Within r2SCAN+rVV10, a Cl atom (bonded to Al, and to Hf of the surface) of intact adsorbed AlCl3 on (001)-oriented monoclinic HfO$_2$ after surface hydroxylation (7.6 × 10¹⁴ OH/cm² in bridging sites) (adsorbed at a surface density of 0.95 × 10¹⁴ per cm²) (remark: at best metastable, as a reacted form is lower) is found to have a bond length Cl-Al of 2.18 Å, a bond length Cl-Hf (to the surface) of 2.89 Å and a height above the adsorbate-free surface's top heavy atom of 1.6 Å.